Computed values

| formula | space group | method | Tl 6p PDOS per atom integrated over occupied states | centroid of the occupied Tl 6p PDOS (E_F = 0) [eV] |
|---|---|---|---|---|
| SmCdTl | P63/mmc | DFT-r2SCAN | 2.8 | -1.97 |